Simulation summary

Rh(Me-amd)(CO) adsorbed on Si-terminated MnP-type RhSi(011) (axes b < a < c) precovered with 15.2 Si per nm², 1.58 nm² cell, Me-amd: N,N'-dimethylacetamidinate | r2SCAN+rVV10//rev-vdW-DF2 (remark: the same calculation in rev-vdW-DF2 missed its lab check on clean surfaces; the surface itself rearranges; an adsorbed state may be short-lived) | ΔE$_{f}$ (vs. Rh(s), CH$_{4}$(g), NH$_{3}$(g), H$_{2}$O(g), H$_{2}$(g)): 3.80 eV | change in adsorbate binding energy from the clean surface (positive = weakened, negative = strengthened): -0.73 eV
atomic oxygen adsorbed on rhodium (111) with oxygen preadsorbed at 9.9 atoms/nm², simulation cell of 1.01 nm² in the surface plane | rev-vdW-DF2 (remark: this method missed its lab check on clean surfaces; the layer rearranges into a higher form than its reference, and a lower one may exist; the search may have missed a lower arrangement of the layer) | reaction energy of formation from gaseous H$_{2}$O and gaseous H$_{2}$: 1.39 eV | change in adsorbate binding energy from the clean surface (positive = weakened, negative = strengthened): 1.18 eV
CH2 adsorbed on Ru(0001) precovered with 1.3 PhEt per nm², 1.59 nm² cell, PhEt: ethylbenzene | rev-vdW-DF2 (remark: this method missed its lab check on clean surfaces) | reaction energy of formation from gaseous CH$_{4}$ and gaseous H$_{2}$: 0.45 eV
Al$_{2}$Pt (space group Fm$\bar{3}$m), neutral missing Al atom | r²SCAN (remark: not checked against measurements) | E$_{form}$ vs. elemental bulk Al: 2.47 eV
Si vacancy near the interface in a HfO$_{2}$/SiO$_{2}$/Si(110) stack, 6.5 Å into the Si from interface 1, upper (110) face of Si against SiO$_{2}$, site bonded to 4 Si, E$_{F}$ at the Si VBM, vs. Si | HISS (remark: one site in one model; not checked against measurements) | defect formation energy in charge state -2: 6.42 eV
Hf(MeCp)(CH3) adsorbed on Hf/N-terminated HfN(100) | rev-vdW-DF2 (remark: this method missed its lab check) | ΔE$_{f}$ (vs. Hf(s), CH$_{4}$(g), H$_{2}$(g)): 4.83 eV
CHCHN adsorbate on Ni$_{2}$Al$_{3}$(10$\bar{1}$1), Al-terminated | RPBE//rev-vdW-DF2 (remark: the same calculation in rev-vdW-DF2 missed its lab check) | formation energy w.r.t. CH$_{4}$(g) + NH$_{3}$(g) + H$_{2}$(g): 2.37 eV
an O vacancy near the interface of SiO2 on Si(110), 5.1 Å into the amorphous SiO2 from interface 1, at a site bonded to 2 Si, Fermi level at the VBM of Si, against O2 molecules | r²SCAN (remark: one site in one model; not checked against measurements) | defect formation energy in charge state 0: 5.60 eV
AlH(CH$_{3}$)* on Al-terminated RuAl(100) precovered by CO* at 11.2 nm⁻², simulation cell of 1.07 nm² in the surface plane | r2SCAN+rVV10//rev-vdW-DF2 (remark: the same calculation in rev-vdW-DF2 missed its lab check on clean surfaces; the layer rearranges into a higher form than its reference, and a lower one may exist; an adsorbed state may be short-lived) | E$_{f}$ relative to Al(s) and CH$_{4}$(g): 0.88 eV
an O vacancy in amorphous In-Si-Zn oxide (In:Si:Zn = 3:1:2), mean over sites, Fermi level at the conduction band minimum, against ½O2 | r²SCAN (remark: a learned potential made the glass; not checked against measurements) | formation energy in charge state +2: 2.82 eV
interstitial O at the interface between SiO$_{2}$ and Si$_{0.75}$Ge$_{0.25}$(001) strained to the Si lattice, 1.8 Å into the Si0.75Ge0.25 from interface 1, bonded to 2 Si at charge 0, bonded to 2 Si at charge -2, Fermi level at the VBM of Si0.75Ge0.25, against O2 molecules | HISS (remark: one site in one model; its depth differs with its charge; not checked against measurements) | defect formation energy in charge state -2: 1.65 eV
H interstitial defect near the HfO$_{2}$–GaN(0001) interface, 2.5 Å into the GaN from interface 1, the Ga face, (0001), of GaN against HfO2, bonded to 1 N at charge +1, bonded to 3 Ga at charge -1, Fermi level at the VBM of GaN, against H2 molecules | r²SCAN (remark: one site in one model; not checked against measurements) | defect formation energy in charge state +1: -0.22 eV | defect formation energy in charge state 0: 2.89 eV | defect formation energy in charge state -1: 4.25 eV
water molecule added to amorphous gallium–zinc oxide (Ga:Zn = 1:2), either intact or as two hydroxyl groups, at a site beside a void where it rests at charge 0 as two hydroxyls, with O bonded to Zn at 1.98 Å, Zn at 2.00 Å, Zn at 2.11 Å, and O bonded to Zn at 1.89 Å, Zn at 1.94 Å, Zn at 2.22 Å, Fermi level at the conduction band minimum, against water vapour | HSE (remark: a learned potential made the glass; not checked against measurements, and a related check on crystals missed; without dispersion; one site in one model) | formation energy in charge state 0: -1.30 eV
interstitial N$_{2}$ molecule in amorphous In-Ga-Zn oxide (In:Ga:Zn = 2:1:2), next to a void, where at charge 0 it settles as molecular N$_{2}$, both N atoms lacking metal bonds, Fermi level at the bottom of the conduction band, N$_{2}$ gas as the reference state | HSE06 (relaxed in HSE06) (remark: a learned potential made the glass; not checked against measurements; without dispersion; one site in one model; includes a lasting rearrangement of the glass) | formation energy in charge state 0: 1.47 eV
extra O atom at an interstitial site near the amorphous HfO$_{2}$/amorphous InGaZnO$_{4}$ interface, 3.8 Å into the amorphous HfO2 from interface 1, bonded to 3 Hf at charge +2, bonded to 1 Ga + 2 Hf + 1 In at charge -2, Fermi level at the VBM of amorphous InGaZnO4, against O2 molecules | HSE (remark: one site in one model; the defect moves or rebonds away from this site; not checked against measurements) | defect formation energy in charge state +1: -0.46 eV | defect formation energy in charge state 0: 0.65 eV | defect formation energy in charge state -1: 3.61 eV
substitutional carbon defect (C_Si) near the SiO$_{2}$-on-SiC interface (4H polytype, (1$\bar{1}$00) plane), 1.3 Å into the 4H-SiC from interface 2, at a site bonded to 3 C + 1 O, Fermi level at the VBM of 4H-SiC, against graphite and Si | HISS (remark: one site in one model; includes a wider rearrangement of the stack; its rebonding leaves an atom further out short of a bond; not checked against measurements) | defect formation energy in charge state +2: 5.78 eV
an O vacancy near the interface of amorphous La2O3 on amorphous SiO2, 4.1 Å into the amorphous La2O3 from interface 1, at a site bonded to 4 La, Fermi level at the VBM of amorphous La2O3, against O2 molecules | r²SCAN (remark: one site in one model; not checked against measurements) | defect formation energy in charge state +1: 2.81 eV
vacant Ge site near the boundary between SiO$_{2}$ and a Ge(001) substrate, 0.8 Å into the Ge from interface 1, at a site bonded to 2 Ge + 2 O, Fermi level at the VBM of Ge, against Ge | r²SCAN (remark: one site in one model; includes a wider rearrangement of the stack; not converged with the cell's size; not checked against measurements) | defect formation energy in charge state 0: 2.28 eV
interstitial H close to the interface of HfO$_{2}$ on the In-terminated (001) surface of InP, 6.2 Å into the InP from interface 2, the lower cation-terminated (001) face of InP against HfO2, bonded to 1 P at charge +1, bonded to 1 In at charge -1, Fermi level at the VBM of InP, against H2 molecules | HSE (remark: one site in one model; its depth differs with its charge; not checked against measurements) | defect formation energy in charge state +1: 0.01 eV | defect formation energy in charge state -1: 2.62 eV
CH$_{2}$ on N(CH$_{3}$)$_{2}$/Mo(110) at a precoverage of 4.5 N(CH$_{3}$)$_{2}$/nm², simulation cell of 1.12 nm² in the surface plane | rev-vdW-DF2 (remark: this method missed its lab check on clean surfaces; the layer rearranges into a higher form than its reference, and a lower one may exist) | reaction energy of formation from gaseous CH$_{4}$ and gaseous H$_{2}$: 0.52 eV | change in adsorbate binding energy from the clean surface (positive = weakened, negative = strengthened): 0.28 eV
O interstitial in the interfacial region of amorphous Al$_{2}$O$_{3}$ on the ($\bar{2}$01) surface of β-Ga$_{2}$O$_{3}$, 4.2 Å into the β-Ga2O3 from interface 1, bonded to 2 O at charge +2, bonded to 3 Ga at charge -2, Fermi level at the VBM of β-Ga2O3, against O2 molecules | HISS (remark: one site in one model; not converged with the cell's size; not checked against measurements) | defect formation energy in charge state -2: 9.98 eV
Mo$_{2}$N(001) slab (β phase, Mo/N termination) with Mo(HBr)NBr$_{3}$ adsorbed | RPBE//rev-vdW-DF2 (remark: the same calculation in rev-vdW-DF2 missed its lab check; some starts fell apart, so it may be short-lived) | ΔE$_{f}$ [Mo(s), HBr(g), NH$_{3}$(g), H$_{2}$(g) reference]: -3.63 eV
interstitial H near the interface of ZrO2/SiO2 on Si(001), 0.7 Å into the amorphous SiO2 from interface 2, the first interface of SiO2 with ZrO2, bonded to 1 O at charge +1, bonded to 1 Zr at charge -1, Fermi level at the VBM of Si, against H2 molecules | r²SCAN (remark: one site in one model; its depth differs with its charge; not checked against measurements) | defect formation energy in charge state -1: 0.49 eV
interstitial H close to the interface of Al$_{2}$O$_{3}$ on the In-terminated (001) surface of InP, 0.7 Å into the amorphous Al2O3 from interface 2, the lower cation-terminated (001) face of InP against Al2O3, bonded to 1 O at charge +1, bonded to 1 In at charge -1, Fermi level at the VBM of InP, against H2 molecules | HSE (remark: one site in one model; not checked against measurements) | defect formation energy in charge state -1: 1.97 eV
interstitial Ga near the interface of amorphous Al2O3 on amorphous InGaZn4O7, 1.0 Å into the amorphous InGaZn4O7 from interface 1, bonded to 5 O at charge +3, bonded to 3 O + 1 Zn at charge +1, Fermi level at the VBM of amorphous InGaZn4O7, against α-Ga | r²SCAN (remark: one site in one model; includes a wider rearrangement of the stack; the defect moves or rebonds away from this site; not checked against measurements) | defect formation energy in charge state +3: -5.24 eV | defect formation energy in charge state +2: -2.41 eV | defect formation energy in charge state +1: -1.16 eV
Ti(CH$_{3}$) on a C54 TiSi$_{2}$(131) surface terminated by both Si and Ti atoms (indexed with a < b < c) | rev-vdW-DF2 (remark: this method missed its lab check) | ΔE$_{f}$ (vs. Ti(s), CH$_{4}$(g), H$_{2}$(g)): -0.01 eV
CH3C(C)NH adsorbed on Pt(111) | r2SCAN+rVV10//rev-vdW-DF2 (remark: the same calculation in rev-vdW-DF2 missed its lab check) | formation energy w.r.t. CH$_{4}$(g) + NH$_{3}$(g) + H$_{2}$(g): 3.14 eV
atomic Al adsorbed on Al-terminated γ-TiAl(110) precovered with 15.3 Al per nm², simulation cell of 1.37 nm² in the surface plane | optB88-vdW//rev-vdW-DF2 (remark: the same calculation in rev-vdW-DF2 missed its lab check on clean surfaces) | formation energy referenced to solid Al: -0.07 eV | change in adsorbate binding energy from the clean surface (positive = weakened, negative = strengthened): -0.27 eV
single oxygen vacancy near the interface between (100)-oriented orthorhombic Hf$_{0.5}$Zr$_{0.5}$O$_{2}$ and the amorphous Al$_{2}$O$_{3}$ beneath it, 0.7 Å into the amorphous Al2O3 from interface 1, at a site bonded to 2 Al + 1 Hf, Fermi level at the VBM of orthorhombic Hf0.5Zr0.5O2, against O2 molecules | HISS (remark: one site in one model; not checked against measurements) | defect formation energy in charge state +1: 1.44 eV | defect formation energy in charge state 0: 6.96 eV
SiHCl2 adsorbed on Ru/Si-terminated CsCl-type RuSi(110) precovered with 16.5 Ru per nm², 0.97 nm² cell | rev-vdW-DF2 (remark: this method missed its lab check on clean surfaces; the surface itself rearranges; the program warned about an electronic state; an adsorbed state may be short-lived) | formation energy w.r.t. HCl(g) + SiH$_{4}$(g) + H$_{2}$(g): -3.77 eV | change in adsorbate binding energy from the clean surface (positive = weakened, negative = strengthened): -0.67 eV
NiCl adsorbate on NiAl(100), Al-terminated | rev-vdW-DF2 (remark: this method missed its lab check) | ΔE$_{f}$ (vs. Ni(s), HCl(g), H$_{2}$(g)): -2.22 eV
atomic Ir adsorbed on Ir(111) precovered with 5.8 N per nm², 1.03 nm² cell | rev-vdW-DF2 (remark: this method missed its lab check on clean surfaces) | formation energy referenced to solid Ir: 1.90 eV | change in adsorbate binding energy from the clean surface (positive = weakened, negative = strengthened): 0.07 eV